DFT results

Within r2SCAN meta-GGA, the (01-1) surface plane of ordered Mg1.875Cd0.125GaPN4 in P1 is found to have a surface formation energy of 1.4 J/m^2.